Calculated properties

Pt8Ti in I4/mmm, Au-on-Pt substitution (next to 11 Pt and 1 Ti), Au doping level: 6.25% / PBEsol+DMFT / largest local d moment surviving at long times in the paramagnet: 0.054 μB / largest instantaneous d-shell magnetic moment: 1.542 μB
Ba2CaO6Se in Fm-3m / r²SCAN / unit-cell edge length a: 8.203 Å
Cs2Sb (0 1 0) surface in Pnma, film 9.5 angstroms in thickness / HSE06 (remark: doubtful) / CBM depth below vacuum: 1.27 eV
AgAuPt8 in P2/m / PBEsol / DOS within ~0.4 eV of EF: 1.217 states/eV per atom / Hill-averaged shear modulus GH: 62.98 GPa / E_Hill: 174.5 GPa / maximum phonon frequency at Γ (simulation cell): 209.3 cm^-1 / energy of mixing ΔE_mix (reference states: Pt4Ag and Pt4Au, both in space group R-3m): -5.824 meV per atom / Hill-averaged Poisson ratio: 0.385
Ba2BiCu3O6 in P4/mmm / PBEsol / DOS within ~0.4 eV of EF: 0.439 states/eV per atom
BaPdSr3 in I4mm / r²SCAN / computed bandgap energy: 0.00 eV
EuFe2Si2 in I4/mmm / PBEsol (remark: doubtful) / cell volume per atom: 15.1 Å³ per atom
Ge3Pd4SiSr2 in P-4m2 / HSE06 / DOS within ~0.4 eV of EF: 0.404 states/eV per atom
MgSc2InN in P4/mmm, neutral Sc-on-Mg antisite, 30-atom cell / HSE06 / DOS within ~0.4 eV of EF: 0.193 states/eV per atom
CrInO2 (11-20) surface in R-3m, film 9.0 angstroms in thickness / PBEsol / surface energy per unit area: 1.42 J m⁻²
AgMg2Y3 (1 1 0) surface in P4/mmm, film 7.8 angstroms in thickness / HSE06 (remark: doubtful: it includes the strain energy of another functional's geometry) / surface energy per unit area: 1.05 J m⁻²
Br3Pu in Cmcm, isolated sheet, 2-layer slab / LDA+U / total magnetic moment per atom: 1.25 μB per atom
AuSnTa6 in Pm-3 / LDA (remark: doubtful: it includes the strain energy of another functional's geometry) / energy of mixing ΔE_mix (reference states: Ta3Sn and Ta3Au, both in space group Pm-3n): 30.66 meV per atom
AgCuPt2Sc4 in R-3m, neutral Sc vacancy (next to 3 Ag, 1 Cu, 4 Pt and 6 Sc), relative to the pure elements, supercell of 32 atoms / MACE-MPA-0 (machine-learned potential) / E_f: 1.69 eV
BaF8Sn2V (0 1 0) surface in P-1, film 11.0 angstroms in thickness / HISS / computed bandgap energy: 3.06 eV
BiIn2SbSn2 in P-4m2 / HSE06 (remark: doubtful: it includes the strain energy of another functional's geometry) / energy of mixing ΔE_mix (reference states: InSnBi and InSnSb, both in space group F-43m): -1.219 meV per atom